single niobium solute atom on a substitutional site 2.1 Å below the (110) surface of molybdenum by r2SCAN+rVV10 on rescaled rev-vdW-DF2 geometries (remark: the same calculation in rev-vdW-DF2 missed its lab check on pure metals) => E_sub (Nb replacing Mo, solid Nb and Mo as references) -0.41 eV, E_segr from a like site at 4.4 Å depth to this site (negative if exothermic) 0.02 eV
Si_Ir defect 0.3 Å beneath the Al/Ir-terminated (110) surface of IrAl by r2SCAN+rVV10 on rescaled rev-vdW-DF2 geometries (remark: the same calculation in rev-vdW-DF2 missed its lab check on pure metals) => E_sub (Si replacing Ir, solid Si and Ir as references) 0.97 eV, E_segr from a like site at 4.4 Å depth to this site (negative if exothermic) -2.33 eV
WSi2(112) (tetragonal, Si termination) with Al on one top-plane Si site by rev-vdW-DF2 (remark: this method missed its lab check on pure metals) => E_sub (Al replacing Si, solid Al and Si as references) -0.36 eV, E_segr from a like site at 4.4 Å depth to this site (negative if exothermic) -0.53 eV
Cl in place of one Co atom 3.0 Å below the Co/Si-terminated CoSi(100) surface, Cl relaxes off the site by r2SCAN+rVV10 on rescaled rev-vdW-DF2 geometries (remark: the same calculation in rev-vdW-DF2 missed its lab check on pure metals; the slab may have a lower magnetic state; the clean slab may be magnetic) => substitution energy with Cl referenced to HCl(g) − ½ H2(g) and Co to ferromagnetic bulk Co 5.61 eV
Mo in place of one Si atom in the top plane of the Si-terminated C54-TiSi2(111) surface, axes a < b < c by r2SCAN+rVV10 on rescaled rev-vdW-DF2 geometries (remark: the same calculation in rev-vdW-DF2 missed its lab check on pure metals; the clean surface is partly reconstructed) => E_sub (Mo replacing Si, solid Mo and Si as references) 1.90 eV, E_segr from a like site at 4.4 Å depth to this site (negative if exothermic) 0.23 eV
Ni-terminated δ-Ni2Si(100) with Mo substituted for one Ni atom 0.7 Å below the surface, lattice parameters b < a < c by RPBE on rescaled rev-vdW-DF2 geometries (remark: the same calculation in rev-vdW-DF2 missed its lab check on pure metals; the clean slab may be magnetic) => ΔE for host + Mo(s) → host with Mo replacing one Ni + Ni(s, ferromagnetic) 1.85 eV
one Ag atom replacing one Si atom 2.7 Å under the Si-terminated (011) face of IrSi, lattice parameters b < a < c by BEEF-vdW on rescaled rev-vdW-DF2 geometries (remark: the same calculation in rev-vdW-DF2 missed its lab check on pure metals) => E_sub (Ag replacing Si, solid Ag and Si as references) 3.59 eV
Sn_Ti defect 4.0 Å beneath the Al-terminated (110) surface of Al3Ti, Sn displaced from the lattice site after relaxation by RPBE on rescaled rev-vdW-DF2 geometries (remark: the same calculation in rev-vdW-DF2 missed its lab check on pure metals) => energy to substitute tin for titanium, with solid α-tin and solid titanium as reservoirs 2.32 eV
Cl in place of one Rh atom 0.7 Å below the stepped Rh(211) surface, Cl relaxes off the site by r2SCAN+rVV10 on rescaled rev-vdW-DF2 geometries (remark: the same calculation in rev-vdW-DF2 missed its lab check on pure metals; the slab may have a lower magnetic state; metastable, as the impurity lies lower away from the site) => substitutional formation energy E_f (μ_Cl from gaseous HCl minus 1/2 H2, μ_Rh from bulk solid Rh) -0.10 eV, E_segr from a like site at 4.5 Å depth to this site (negative if exothermic) -3.72 eV
single phosphorus solute atom on a substitutional site 4.6 Å below the (111) surface of platinum by r2SCAN+rVV10 on rescaled rev-vdW-DF2 geometries (remark: the same calculation in rev-vdW-DF2 missed its lab check on pure metals) => ΔE_sub (P from PH3(g) − 3/2 H2(g), Pt to Pt(s)) -0.29 eV
single hafnium solute atom on a substitutional site 4.5 Å below the (0001) surface of titanium by r2SCAN+rVV10 on rescaled rev-vdW-DF2 geometries (remark: the same calculation in rev-vdW-DF2 missed its lab check on pure metals; magnetic, but relaxed without spin) => E_sub (Hf replacing Ti, solid Hf and Ti as references) 0.13 eV
single zinc solute atom on a substitutional site 4.6 Å below the (100) surface of tungsten by rev-vdW-DF2 (remark: this method missed its lab check on pure metals) => E_sub (Zn replacing W, solid Zn and W as references) 1.43 eV
substitutional Pt on the Rh site 0.8 Å below the Si-terminated (011) surface of MnP-type RhSi, lattice parameters b < a < c by rev-vdW-DF2 (remark: this method missed its lab check on pure metals) => E_sub (Pt replacing Rh, solid Pt and Rh as references) -0.10 eV, E_segr from a like site at 3.3 Å depth to this site (negative if exothermic) -0.22 eV
Cu substituting for one Ti atom at a depth of 1.3 Å in Al-terminated γ-TiAl(110), indexing convention: 4 atoms per unit cell by BEEF-vdW on rescaled rev-vdW-DF2 geometries (remark: the same calculation in rev-vdW-DF2 missed its lab check on pure metals) => E_sub (Cu replacing Ti, solid Cu and Ti as references) 0.56 eV, E_segr from a like site at 4.2 Å depth to this site (negative if exothermic) 0.01 eV
B_Co defect 2.1 Å beneath the Al/Co-terminated (110) surface of CoAl, B displaced from the lattice site after relaxation by rev-vdW-DF2 (remark: this method missed its lab check on pure metals) => B_Co defect formation energy with chemical potentials from gas-phase BH3 minus 3/2 H2 for B and the ferromagnetic elemental solid for Co 0.63 eV
Br in place of one Si atom 3.2 Å below the Si-terminated Mo3Si(110) surface by BEEF-vdW on rescaled rev-vdW-DF2 geometries (remark: the same calculation in rev-vdW-DF2 missed its lab check on pure metals) => substitutional formation energy E_f (μ_Br from gaseous HBr minus 1/2 H2, μ_Si from bulk solid Si) 5.48 eV
Ru in place of one Nb atom 4.1 Å below the Si-terminated NbSi2(10-12) surface by r2SCAN+rVV10 on rescaled rev-vdW-DF2 geometries (remark: the same calculation in rev-vdW-DF2 missed its lab check on pure metals) => E_sub (Ru replacing Nb, solid Ru and Nb as references) 0.77 eV
Ni in place of one Cu atom in the top plane of the Cu(110) surface by BEEF-vdW on rescaled rev-vdW-DF2 geometries (remark: the same calculation in rev-vdW-DF2 missed its lab check on pure metals) => substitutional incorporation energy of Ni from its ferromagnetic elemental solid, with the displaced Cu placed in solid Cu 0.41 eV, E_segr from a like site at 3.7 Å depth to this site (negative if exothermic) 0.46 eV
Cl in place of one Sc atom 4.8 Å below the Sc-terminated ScSi(010) surface, axes c < a < b, Cl relaxes off the site by rev-vdW-DF2 (remark: this method missed its lab check on pure metals; metastable, as a structure with a displaced host atom lies over 1 eV lower) => substitutional formation energy E_f (μ_Cl from gaseous HCl minus 1/2 H2, μ_Sc from bulk solid Sc) 3.54 eV
magnesium in place of an tantalum atom in amorphous Ta4N5, sample mean, one value per site by r²SCAN (remark: not checked against measurements; a learned potential made the glass) => E_sub (vs. bulk Mg and bulk Ta) 0.11 eV
one Mo atom replacing one Si atom 2.5 Å under the Si-terminated (112) face of MoSi2 in its tetragonal form by RPBE on rescaled rev-vdW-DF2 geometries (remark: the same calculation in rev-vdW-DF2 missed its lab check on pure metals) => E_sub (Mo replacing Si, solid Mo and Si as references) 1.87 eV, E_segr from a like site at 4.4 Å depth to this site (negative if exothermic) -0.31 eV
rhodium in place of an tantalum atom in amorphous TaB2, sample mean, one value per site by RPBE on r2SCAN geometries (remark: not checked against measurements; a learned potential made the glass) => E_sub (vs. bulk Rh and bulk Ta) 1.03 eV
I_Si defect 4.9 Å beneath the Ni/Si-terminated (111) surface of NiSi, lattice parameters b < a < c by r2SCAN+rVV10 on rescaled rev-vdW-DF2 geometries (remark: the same calculation in rev-vdW-DF2 missed its lab check on pure metals) => substitutional formation energy E_f (μ_I from gaseous HI minus 1/2 H2, μ_Si from bulk solid Si) 3.77 eV
As in place of one N atom 4.3 Å below the TiN(100) surface by RPBE on rescaled rev-vdW-DF2 geometries (remark: the same calculation in rev-vdW-DF2 missed its lab check on pure metals; run without spin, though it may be magnetic) => substitution energy (As taken from gaseous AsH3 minus 3/2 H2, N returned to gaseous NH3 minus 3/2 H2) 4.45 eV